* TaMoCo5Pt in Amm2, Zr substituting for Ta, 25% Zr: r2SCAN density of states within about 0.4 eV of the Fermi level 0.681 states/eV per atom, spin polarisation near the Fermi level -13.01 %, net spin moment of the cell 14.2 μB, largest spin moment on one atom 1.109 μB
* Fe₄RhPd₄ in I4/mmm, (110) facet, 11.2 Å thick film: PBEsol density of states within about 0.2 eV of the Fermi level 1.077 states/eV per atom, spin polarisation near the Fermi level -60.36 %, largest spin moment on one atom 3.167 μB
* Fe3Co2NiGe3 in Amm2: r2SCAN density of states within about 0.4 eV of the Fermi level 0.666 states/eV per atom, spin polarisation near the Fermi level -52.81 %, largest spin moment on one atom 2.772 μB
* Mg₄HgSeTe₄ in I4̄: GLLB-SC hole mass (harmonic mean over directions) 0.503 m_e